Calculated properties

With VASP (RPBE), we obtain for Rh/Ir(111) (ε = +1%) a d-band centre of -1.77 eV, a lowest exchange energy with the second layer of -0.01 eV, an overpotential of oxygen reduction of 1.27 V, an overpotential of hydrogen evolution of 0.17 V and a dissolution potential of 0.813 V.
Calculations on Pd3Rh/Ir(111) under +1.4% strain at 50 °C with our DFT code (PBE) yield a d-band centre of -2.28 eV, a lowest exchange energy with the second layer of 0.10 eV, a CO adsorption energy of -1.94 eV, a M-CO stretch of atop CO of 489 cm⁻¹ and a C-O stretch of atop CO of 2019 cm⁻¹.
With VASP (RPBE), we obtain for Re(0001)-supported Au3Pd at a temperature of 100 °C a d-band centre of -3.60 eV, a lowest exchange energy with the second layer of 1.04 eV, a C-O stretch of atop CO of 2064 cm⁻¹ and a desorption temperature of 184 K.
With our DFT code (PBE), we obtain for Pd/Ag(111) (ε = −1.3%) a d-band centre of -1.69 eV, a lowest exchange energy with the second layer of -0.37 eV, a height of OH above the scaling line of 0.13 eV and an overpotential of oxygen reduction of 0.951 V.